Computed values

1. free-standing Hf₀.₅Zr₀.₅O₂ slab (parent phase: tetragonal P42/nmc, orientation: (112), cation layers: 8), Miller indices referred to a 3.6 × 3.6 × 5.2 Å cell, alternating Hf and Zr planes, 1 O each replaced by 2 Cl per surface per 37 Å² cell: r²SCAN+rVV10 (remark: not checked against measurements; it may have no barrier to the lower form; only metastable) mean bond length of Cl bound to 1 cation (at the face with the higher vacuum level) 2.41 Å, mean Bader charge of Cl bound to 1 cation (at the face with the higher vacuum level) -0.65 e, mean d(M–O_3c) on the higher-E_vac face 2.10 angstrom, avg. O Bader charge (bound to 3 cations, higher-E_vac face) -1.30 e